| Compound | Space group | Theory | Result |
|---|---|---|---|
| rutile NbO₂ | - | r2SCAN | quadrupole coupling size (O) 0.814 MHz; highest NQR line (O) 0.224 MHz |
| orthorhombic C₁₂H₈Br₂O | Ccc2 | r²SCAN+rVV10 | quadrupole coupling size (Br) 563 MHz; highest NQR line (Br) 282 MHz |
| tetragonal GeRu₂Ta | I4/mmm | r2SCAN | quadrupole coupling size (Ta) 462 MHz; highest NQR line (Ta) 98.9 MHz; field gradient Vzz (Ge) 0.93 ×10²¹ V/m²; field gradient's asymmetry (Ge) 0.00; quadrupole coupling size (Ge) 4.41 MHz; highest NQR line (Ge) 0.735 MHz |
| CsSnBrCl2 | I4/mcm | r²SCAN+rVV10 | quadrupole coupling size (Cl) 19.0 MHz; highest NQR line (Cl) 9.49 MHz |
| rhombohedral Ba₂BiLuO₆ | R3̄ | r2SCAN | quadrupole coupling size (Lu) 133 MHz; highest NQR line (Lu) 28.5 MHz; field gradient Vzz (Bi) 0.67 ×10²¹ V/m²; field gradient's asymmetry (Bi) 0.00; quadrupole coupling size (Bi) 6.81 MHz; highest NQR line (Bi) 1.14 MHz |
| monoclinic O₆PrSbSr₂ | P2₁/c | r2SCAN | quadrupole coupling size (Sb) 17.0 MHz; highest NQR line (Sb) 4.50 MHz |
| tetragonal BCa₂N₃Sr | P4/mmm | r2SCAN | quadrupole coupling size (Ca) 0.198 MHz; highest NQR line (Ca) 0.042 MHz; field gradient Vzz (B) -3.57 ×10²¹ V/m²; field gradient's asymmetry (B) 0.00; quadrupole coupling size (B) 3.51 MHz; highest NQR line (B) 1.75 MHz |
| MgHfAuIn | P4mm | r2SCAN | quadrupole coupling size (Hf) 990 MHz; highest NQR line (Hf) 212 MHz; field gradient Vzz (In) -5.37 ×10²¹ V/m²; field gradient's asymmetry (In) 0.00; quadrupole coupling size (In) 100 MHz; highest NQR line (In) 16.7 MHz |
| Ba5As2OS | Cmc21 | r²SCAN+rVV10 | quadrupole coupling size (S) 0.869 MHz; highest NQR line (S) 0.481 MHz |
| tetragonal Hf₂InPt₉ | P4/mmm | r2SCAN | quadrupole coupling size (In) 41.5 MHz; highest NQR line (In) 6.91 MHz |
| monoclinic As₂Au₂Ba | C2/m | r2SCAN | quadrupole coupling size (As) 118 MHz; highest NQR line (As) 62.3 MHz |
| BaCr6S8 | R-3 | r2SCAN | quadrupole coupling size (Cr) 6.84 MHz; highest NQR line (Cr) 3.74 MHz |